Computed values

Formula  Symmetry  System  Theory  Remark  Result
bare TiN(100)  -  O atom (bonded to C and Si, and to Ti of the surface; O-C 1.43 Å, O-Si 1.70 Å, O-surface Ti 2.21 Å) of intact adsorbed Si(OEt)4, coverage 0.86 per nm²  r2SCAN on r2SCAN+rVV10 geometries  -  ground-state Bader charge of O -1.38 e
an extra Ta atom in amorphous Ru72B28  -  relaxed from the largest voids, mean over sites  PBEsol on r2SCAN geometries  the same calculation in r2SCAN missed its lab check; a learned potential made the glass; other atoms move most in some hops; some hops end in hardly any well; single hops understate the barrier to diffusion  lowest barrier for a single hop 2.31 eV
c-silicon  -  Zn at a substitutional site complexed with the Co interstitial (Zn$_{Si}$–Co$_{i}$), charge -1, spin 1, about C3v symmetry, nucleus: Si with 4 Si at 2.35 to 2.36 Å, 4.6 Å from the atom with the most spin, mean of 3 alike  PBEsol on HSE06 geometries  the isotropic part lacks core polarization  isotropic hyperfine constant a(²⁹Si) -1.99 MHz; axial component b of the ²⁹Si hyperfine tensor (A∥ = a + 2b) -0.54 MHz
a-InZnO (In:Zn = 2:1)  -  H atom (of a hydroxyl; nearest O at 0.993 and 1.74 Å; its O has In at 2.23 Å (which has 5 O), In at 2.25 Å (5 O), In at 2.29 Å (6 O)) at interstitial H (charge +1; as a hydroxyl; nearest metals Zn at 2.3 Å, In at 2.6 Å, In at 2.7 Å, In at 2.8 Å and In at 3.0 Å)  DFT-r2SCAN  such values missed their lab check, which had only other elements; a learned potential made the glass  ²H quadrupolar coupling constant (C_Q) 0.210 MHz; quadrupolar asymmetry parameter η$_Q$ 0.06
HfAl$_2$O$_5$ in the amorphous state  -  reaction Hf-O + HBr → Hf-Br + H-O of one molecule with one Hf-O bond, one representative bond of length 2.11 Å between the attacked Hf (bound to 7 O) and the departing O (bound to 2 Al and 1 Hf, at 100° and 101° to the bond)  PBE0-D3(BJ) on r2SCAN+rVV10 geometries  a learned potential made the glass  theoretical Γ-point band gap of the cell before the molecule is introduced 6.57 eV
silicon carbodiimide nitride  Aea2  W on the Si site (W$_{Si}$)  DFT-r2SCAN  -  nearest-neighbor W-N distance (charge state -2) 1.72 Å; magnitude of the W displacement from its lattice site for defect charge -2 0.88 Å; nearest-neighbor W-N distance (charge state -3) 1.81 Å; magnitude of the W displacement from its lattice site for defect charge -3 0.87 Å; nearest-neighbor W-N distance (charge state -4) 1.81 Å; magnitude of the W displacement from its lattice site for defect charge -4 0.93 Å
monoclinic hafnium oxide  P2$_1$/c  W on the Hf site complexed with the O vacancy (W$_{Hf}$–V$_{O}$), charge -2, spin 1, on the O site with 3 Hf at a mean 2.08 Å, about C1 symmetry, nucleus: Hf with 6 O at 2.06 to 2.38 Å and 1 W at 2.75 Å, 2.75 Å from the atom with the most spin  DFT-HSE06  hardly checked against measurements for such a metal; the ground state is unsure; the isotropic part lacks core polarization  Hf-177 isotropic HFCC -23.6 MHz; dipolar ¹⁷⁷Hf hyperfine coupling constant T (A∥ = a$_{iso}$ + 2T) -0.80 MHz
SiO$_2$/Si$_{0.75}$Ge$_{0.25}$(001) strained to Si  -  Si dangling bond (backed by two Si and one Ge, a model of the Pb1 centre) near the interface, 1.0 Å into the Si0.75Ge0.25 from interface 1, total charge 0, reaction: Si-H → bare Si + H on a nearby anion  r2SCAN + harmonic transition-state theory  one path at one site in one model; only H's modes are counted, with one too many at the saddle; no tunnelling; the same calculation in HSE06 missed its lab check  KIE (k$_H$/k$_D$) of the forward reaction at 125 °C 0.6; KIE (k$_H$/k$_D$) of the forward reaction at 400 °C 0.8; k$_H$/k$_D$ for the reverse reaction at 125 °C 1.1; k$_H$/k$_D$ for the reverse reaction at 400 °C 1.0